Calculated properties

WVNbTi (space group F-43m) | mBEEF | electronic DOS in a window of about ±0.2 eV centered on the Fermi energy 1.603 states/eV per atom | average Fermi velocity 3.891 10⁵ m/s
MnP-type NiGe, uniaxial strain ∥ [001]: -2% | HSEsol | electronic DOS in a window of about ±0.2 eV centered on the Fermi energy 0.185 states/eV per atom | ΔE vs. the undeformed cell 2.267 meV atom⁻¹ | uniaxial stress (tension positive) -2.852 GPa